DFT results

Calculations on Zn2Sn3O8 (P63mc) with r²SCAN yield a heat of formation of -1.71 eV per atom.
With r²SCAN, we obtain for orthorhombic Sc₃Zn₄Ga₄ (Immm, #71) a volume per atom of 16.9 Å³/atom.
With r²SCAN shifted to the HSE06 gap, we obtain for tetragonal KNaNbOF₅ (P4/nmm, #129) a static index of refraction (electronic only) of 1.48, a high-frequency relative permittivity of 2.20, an index of refraction n for 589 nm light of 1.50, a birefringence in the long-wavelength limit of 0.128, a Δn(589 nm) of 0.137 and an Abbe number (ν_d) of 57.
Calculations on orthorhombic LiTlTeS₃ (Cmcm, #63) with r²SCAN yield a mean interband ε″ (800–2500 nm) of 4.4.
With r²SCAN, we obtain for tetragonal Nb₂Pd₃ (I4/mmm, #139) a 11 component of the elastic stiffness tensor in Voigt notation of 318 GPa, a 12 component of the elastic stiffness tensor in Voigt notation of 102 GPa, a 13 component of the elastic stiffness tensor in Voigt notation of 157 GPa, a 33 component of the elastic stiffness tensor in Voigt notation of 286 GPa, a 44 component of the elastic stiffness tensor in Voigt notation of 104 GPa and a 66 component of the elastic stiffness tensor in Voigt notation of 26.5 GPa.
Calculations on monoclinic Tl₂SrNpSe₄ (P2/m, #10) with r²SCAN+rVV10 yield a hole effective mass at 8° from the normal to the ab plane of 0.33 mₑ, a hole effective mass along b of 0.58 mₑ and a hole effective mass at 8 degrees from the crystallographic a direction of 1.1 mₑ.
With r²SCAN shifted to the HSE06 gap, we obtain for orthorhombic Cs₂KNpO₅ (Immm, #71) a photon energy hν at the 1 per micron onset of direct absorption of 4.09 eV, a calculated absorption onset energy minus bandgap of 1.04 eV, a photon energy hν at the 10 per micron onset of direct absorption of 4.12 eV, an optical absorption coefficient for vertical transitions at a wavelength of 589 nm of 0.00 per μm and a theoretical maximum power conversion efficiency of a 0.5 μm thick solar cell from direct absorption of 0.5 %.
Calculations on monoclinic Sr₃Pd₂Sn₃ (C2/m, #12) with r²SCAN yield a bare intraband plasma frequency ħω_p of 3.49 eV, a lowest of the three principal unscreened plasma energies of 2.44 eV, a lowest plasmon frequency of 11.26 eV, a localised surface plasmon Q factor (−ε_1/ε_2) for 633 nm light of 0.42, a fraction of incident sunlight absorbed by an opaque specimen of 42 % and a VLT (10 nm film) of 39 %.
With r²SCAN+rVV10, we obtain for triclinic C₁₄H₁₁BrClNO (P1̄, #2) a m_e* of 4.10 mₑ.
Calculations on triclinic MnZrV₂O₆ (P1, #1) with r²SCAN+U yield a G-modulus of 72.2 GPa, a tensile modulus of 192 GPa, a Poisson coefficient of 0.33, a density of 5.16 g/cm3, a bulk modulus −V(∂P/∂V) of 183 GPa and a universal anisotropy index (5G_V/G_R + K_V/K_R − 6) of 0.08.
With r²SCAN, we obtain for Ag3As (Pm-3m) a PDOS(E_F) of silver 4d orbitals per eV per atom of Ag of 0.062, a PDOS(E_F) of arsenic 4s orbitals per eV per atom of As of 0.025 and a PDOS(E_F) of arsenic 4p orbitals per eV per atom of As of 0.67.
Calculations on chloraluminite (AlCl₃·6H₂O) with HSE yield a calculated minimum direct band gap of 6.66 eV and a calculated band gap including spin-orbit coupling of 6.65 eV.